[PBEsol ΔSCF on r2SCAN+rVV10 geometries] hydroxylated monoclinic HfO2(001), with 7.6 bridging OH per nm², F atom (bonded to H, and to Hf of the surface; donating an H bond to O) of intact adsorbed HF, coverage 0.95 per nm² (remark: its lab check passed, but had no case like this; at best metastable, as a reacted form is lower): core-level F 1s binding energy (from the vacuum level of the adsorbate-free surface, calibrated to one measured line) = 691.19 eV